Calculated properties

crystal; space group; system; functional; remark; result
gas-phase dissociative electron attachment e⁻ + S(OH)(OtBu) → S(OtBu)⁻ + OH; -; -; CCSD(T)//ωB97X-D3(BJ); not checked against measurements; minimum energy thermochemically required for the reaction at 0 K 1.44 eV
gaseous HfF4(thf); -; name: tetrafluoro(tetrahydrofuran)hafnium; G0W0@ωB97X-D3(BJ)//ωB97X-D3(BJ); not checked against measurements; "binding energy of occupied level 19, counted from the highest, with levels of like energy grouped 26.1 eV; binding energy of occupied level 20, counted from the highest, with levels of like energy grouped 33.5 eV; binding energy of occupied level 21, counted from the highest, with levels of like energy grouped 35.0 eV; binding energy of occupied level 22, counted from the highest, with levels of like energy grouped 35.8 eV"
Al3Os2; No. 139; free-standing [100] NW (diameter 0.63 nm), 7 atoms/cell, cell formula Al4Os3; r2SCAN; "not checked against measurements; magnetic here, unlike the bulk, perhaps spuriously"; "formation energy per atom relative to the bulk compound at 0 K (chemical potential of excess atoms taken from osmium metal) 1.620 eV per atom; surface energy per nominal area at 0 K (excess atoms referenced to Os metal) 2.97 J/m^2"
SiCl2 on Si-terminated Mo3Si(110) with 14.8 N atoms per nm² preadsorbed; -; 1.35 nm² surface supercell; rev-vdW-DF2; "the surface itself rearranges; the layer has a lower arrangement that the search missed; may include a further rebuilding of the surface"; "total net Bader charge summed over the adsorbate atoms -0.08 e; work function shift upon adsorption -0.10 eV; highest harmonic vibrational frequency of the adsorbate 523 cm-1"
OH-terminated α-cristobalite SiO2(101) with 4.9 single Si-OH groups per nm²; -; "band of the rock of CH3 bonded to N (mixed with the N-C stretch of CH3 bonded to N; antisymmetric deformation of CH3 bonded to N; the highest in wavenumber of 3 such; one mode per cell) at the reacting site after the step O-Hf(C5H5)(NMe2)2* → O-HfH(C5H5)(NMe2)* + MeN=CH2 (earlier: HfCp(NMe2)3 binds at O-H and loses NMe2 as HNMe2), 1.6 nm² supercell"; r²SCAN+rVV10; "not checked against measurements; the product may have lower forms"; IR band intensity per simulation cell (electric field along the surface normal) 7.1 km/mol
HCHO on Cl-precovered Rh(111) (6.0 Cl/nm²); -; 1.01 nm² surface supercell; rev-vdW-DF2; -; "shortest O–Rh bond length between adsorbate and surface 2.12 angstrom; d(C–H) in the adsorbate 1.10 angstrom; d(C–O) in the adsorbate 1.23 angstrom"
monoclinic zirconia; -; fluorine–yttrium complex (F(O)–Y(Zr)), charge 0, on the O site with 3 Zr at 2.05 to 2.16 Å, atom: O with 2 Zr at 2.00 to 2.11 Å and 1 Y at 2.16 Å, 2.2 Å from the defect; r²SCAN ΔSCF; such values missed their lab check; "O 1s XPS chemical shift vs. the equivalent site in the defect-free crystal -0.19 eV; O 1s BE shift referenced to the mean over O sites in the pristine host -0.41 eV; initial-state contribution to the O 1s core-level shift relative to the same site in the perfect crystal -0.27 eV; core-hole screening component of the oxygen 1s XPS chemical shift vs. the same crystallographic site in the defect-free crystal 0.08 eV"
a-In-Ga-O (cation ratio In:Ga = 1:1); -; "In atom (bonded to 5 O; to 6 O without the defect; 2.62 Å from the defect) at an O vacancy holding one H (charge -1; as H on metal; the missing O was bonded to 3 In and 1 Ga; nearest metals Ga at 1.9 Å, In at 2.4 Å, In at 2.6 Å, In at 2.7 Å and In at 3.1 Å)"; LAK on r²SCAN geometries; "such values missed their lab check, which had only other elements; a learned potential made the glass; it may ionize in a larger cell; metals trap two of the electrons, and in HSE06 such forms are almost never as stable as charge +1; includes a lasting rearrangement of the glass"; ¹¹⁵In NMR quadrupolar coupling parameter C_Q 217 MHz